Computed values

Compound & System & Functional & Remark & Mean internuclear distance r of the bonds taking part in the stretch [Å] \\
\hline
α-cristobalite SiO2(101) with 4.9 single silanols per nm² & band of the Si-O stretch of OH bonded to Si (mixed with the bend of OH bonded to Si; motion of the slab's own bonds; the lower in wavenumber of 2 such; 2 modes per cell) at the reacting site before the step B-O-H* + Hf(NMe2)4 → B-O-Hf(NMe2)3* + HNMe2 (earlier: BCl3 binds at O-H and loses Cl as HCl, then H2O replaces the grafted group's Cl with OH, releasing HCl (twice)), 1.6 nm² cell & rev-vdW-DF2 & - & 1.633 \\
otherwise H-terminated Si(110) & band of the symmetric Si-Cl stretch of Cl bonded to Si (one mode per cell) at the reacting site after the step SiHCl3(g) → SiHCl2* + Cl* (at two bonded surface atoms (bare Ge and bare Ge)), cell area 1.3 nm² & rev-vdW-DF2 & the product may have lower forms & 2.069 \\
β-Si$_3$N$_4$(0001) with 6.0 NH$_2$/nm² and 6.0 NH/nm² & band of the Si-N stretch of NH2 bonded to Si (mixed with the motion of the slab's own bonds; the higher in wavenumber of 2 such; 2 modes per cell) at the reacting site after the step Ru(chd)(CO)3 → Ru(chd)(CO)2* + CO (chd = 1,3-cyclohexadiene), cell area 1.5 nm² & GGA-PBEsol & the product may have lower forms & 1.717 \\